When monoclinic ThICl (P2_1/m, monoclinic) is calculated with r2SCAN+rVV10, the layer thickness between outermost nuclei is 4.74 Å, the layer strain when freed is 0.0 %, the layer spacing in the crystal is 7.90 Å and the shortest contact between layers is 3.84 Å.